Simulation summary

- RP-phase Sr5Ti4O13 co-doped with 2 La at the Sr site and 2 Sc at the Ti site per 2 f.u., lowest arrangement found, stress-free, space group P-1, the ideal Ruddlesden-Popper cell's axes a ≤ b, single domain at 0 K and fixed strain: LDA (remark: the same calculation in r2SCAN+rVV10 missed its lab check) a-axis relative permittivity between −1 and +1 MV/cm 86.0, polarization change ΔP along a under an applied field of 1 MV/cm 7.53 μC/cm2, energy storage density (ESD) for a field of 1 MV/cm parallel to a 3.50 J/cm³
- perovskite SrZrO3 with 1 Mg for Zr and 2 Nb for Zr in 8 formula units, lowest arrangement found, stress-free, space group P-1, pseudocubic axes a ≤ b ≤ c, single domain at 0 K and fixed strain: PBEsol (remark: not checked against measurements) a-axis relative permittivity between −1 and +1 MV/cm 50.0, polarization change ΔP along a under an applied field of 1 MV/cm 4.34 μC/cm2, energy storage density (ESD) for a field of 1 MV/cm parallel to a 2.18 J/cm³
- rutile TiO2 codoped with 1 Gd_Ti and 1 Ta_Ti per 16 f.u., lowest arrangement found, stress-free, space group Cm, the ideal rutile cell's axes a ≤ b, single domain at 0 K and fixed strain: r2SCAN+rVV10 with PBEsol's Born charges and ε∞ (remark: this method missed its lab check; the rutile cell can't hold a distortion that may lower it; functionals disagree on how polar it is; the cell is polar, so this may be a frozen ferroelectric's response; undoped rutile TiO2 comes out much too soft) secant permittivity along b between ±1 MV/cm 223, change in b-axis polarization from 0 to 1 MV/cm, for the stiffer sign of the field 18.69 μC/cm2, ESD at 1 MV/cm along b (stiffer bias polarity) 8.27 J/cm³, P(1 MV/cm) − P(0) along the softer sense of b 20.71 μC/cm2, energy storage density at 1 MV/cm along b, in the softer direction 8.71 J/cm³
- SrZrO3 perovskite (2 Na_Sr + 1 O vacancy per 8 f.u.), lowest arrangement found, stress-free, space group Pm, pseudocubic axes a ≤ b ≤ c, single domain at 0 K and fixed strain: PBEsol (remark: not checked against measurements; the cell is polar, so this may be a frozen ferroelectric's response) ΔD/(ε_0 ΔE) along c between E = ±1 MV/cm 37.7, induced polarization along c at 1 MV/cm 3.25 μC/cm2, W_st (1 MV/cm, E ∥ c) 1.62 J/cm³